First-principles data

When the band of the twist of GeH2 bonded to two Si (mixed with the wag of GeH2 bonded to two Si; one mode per cell) at the reacting site before the step Cl* + H* → HCl(g) (with one atom from each of two neighbouring top atoms that aren't dimerised (GeH-Cl and GeH-H); each site atom also has an outer H) on Si(001)-2×1 with adsorbed H on all spectator sites (cell covering 2.4 square nanometres) is calculated with rev-vdW-DF2, the harmonic normal-mode frequency is 553 cm-1.